DFT results

With B3LYP-D4/C-PCM with 12 explicit outer waters, we obtain for [SiO2F(OH)]2− in water (tetrahedral coordination, spin singlet) an average first-shell Si–F distance of 1.648 Å, a mean Si–O(oxido) bond length of 1.600 Å, a mean Si–O(hydroxido) bond length of 1.669 Å, a number of solute–H···OH₂ hydrogen bonds to the outer waters of 1 and a number of solute–outer water hydrogen bonds with the solute as acceptor of 7.